First-principles data

compound & system & functional & remark & EB(Si 2p, with defect) − EB(Si 2p, same atom without defect) [eV] \\
\hline
structural model 3 of SiO₂ on (001)-oriented Si & Si atom (bonded to 4 Si at 2.39 to 2.55 Å; 0.8 Å from the defect's centre; 4.2 Å into the Si from the interface) at a Si vacancy (charge -1; spin moment 1 μB; 4.8 Å into the Si from the interface) in a stack & r²SCAN ΔSCF on HSE06 geometries & atoms' shifts narrowly missed their lab check; one small model of the interface; the mean of any spin-split line; atoms move off their sites; the frozen core made Si's shifts 12% too large in test molecules & 0.21 \\